Computed values

(111)-oriented polar orthorhombic Hf0.5Zr0.5O2 (space group Pca2_1) between short-circuited (0001)-oriented ruthenium electrodes (6 cation planes thick, ordered alloy, at -1% biaxial strain, hcp Ru strained to fit the film, abrupt single-domain model, polarization counted from cubic fluorite, at the interface that the polarization points toward) was studied in r2SCAN+rVV10 (remark: not checked against measurements), where its 2D density of Hf(film)···Ru(electrode) close contacts equals 13.5 per nm², its length of the shortest contact between hafnium in the film and ruthenium in the electrode equals 2.99 Å and its avg. contact length, film Hf to electrode Ru equals 3.30 Å.